At the r²SCAN+rVV10 level, HNMe2 adsorbed on bare RuO2(110) (coverage 0.85 per nm², intact) (remark: this method missed its lab check; the slab's magnetism is unchecked; the slab's magnetism is probably much exaggerated) shows an adsorption energy (negative if bound) of -2.37 eV. According to ωB97M-V//r²SCAN+rVV10, ZnEt2 adsorbed on InP(100)-(2×2), ending in P dimers with one H each (coverage 0.72 per nm², intact) (remark: not checked against measurements) has an adsorption energy (negative if bound) of -0.87 eV. At the RPBE//rev-vdW-DF2 level, adsorbed 1,3-C6H8 (cyclohexadiene) on Pt(111) (chd: 1,3-cyclohexadiene) (remark: the same calculation in rev-vdW-DF2 missed its lab check) shows an adsorption energy E_ads (negative = bound) of -0.74 eV and a formation energy with CH4(g) and H2(g) as reference states of 6.52 eV. According to optB88-vdW//rev-vdW-DF2, CH3 adsorbed on Ru(0001) precovered with 1.3 dmpd per nm² (1.59 nm² cell, dmpd: 2,4-dimethylpentadienyl) (remark: the same calculation in rev-vdW-DF2 missed its lab check on clean surfaces) has an adsorption energy E_ads (negative = bound) of -2.19 eV.